[LAK on r2SCAN geometries] a-In-Zn-O (cation ratio In:Zn = 1:3), Zn atom (bonded to 4 O; 2.29 Å from the defect) at interstitial H (charge +1; as a hydroxyl; nearest metals Zn at 2.3 Å, Zn at 2.4 Å, Zn at 2.5 Å, Zn at 2.6 Å and Zn at 2.7 Å) (remark: such values missed their lab check; a learned potential made the glass): ⁶⁷Zn quadrupolar coupling constant C_Q = -23.8 MHz
[r2SCAN on r2SCAN+rVV10 geometries] clean Ir(111) surface, adsorbed product of the step CoCp(CO)2 → Co(C5H5)(CO)* + CO*, surface concentration Γ = 0.98 nm⁻² (remark: the product may have lower forms): WF after adsorption = 4.84 eV